Calculated properties

[HSE03] YN (P63/mmc), C substituting for N, 1 in 24: calculated widest gap near the Fermi level = 0.906 eV, calculated gap between filled and empty levels = 0.906 eV, net spin moment of the cell = 1 μB, largest spin moment on one atom = 0.318 μB; vs experiment: undoped YN (Fm-3m): band gap 1.5 eV
[PBE+D3] Sb2 Se1 Te2, freestanding sheet: ionization energy = 5.03 eV